{"formula": "WO₃", "sg": "#122", "xc": "r2SCAN+U, of the electrons alone, at long wavelengths", "linear birefringence": 0.014, "refraction index": 2.088, "expt.": "WO3 (P21/c): size of the birefringence = 0.42 (single crystal, 298 K, maximum birefringence, modified Chaulnes method), refractive index = 2.5 (single crystal, 298 K, mean of principal indices, modified Chaulnes method)"}